Calculated properties

* MoRu2Co (Pmm2): DFT-PBEsol min. optical phonon freq. at Γ (imag. as negative) 131.6 1/cm
* CaLaAuGa (F-43m): DFT-PBEsol incompressibility 60 GPa
* SrPb5Se6 (C2/m): DFT-r2SCAN formation energy from the elements -0.96 eV/atom
* Co2CuAl3 (P4/mmm), (100)-plane biaxial strain: +1.5%, cell clamped out of plane: r2SCAN+rVV10 theoretical electronic band gap 0.00 eV